Within EAM (force field), Co₂PtNi (#47) is found to have a shear modulus (VRH average) of 57.42 GPa, an isotropic Young's modulus in the Voigt–Reuss–Hill (VRH) scheme of 156.6 GPa, a Voigt-Reuss-Hill Poisson ratio ν_VRH of 0.363, a longitudinal acoustic velocity (polycrystalline average) of 4.517 km s⁻¹, a polycrystalline transverse sound velocity of 2.093 km s⁻¹ and an elastic Debye temperature θD of 308.6 K.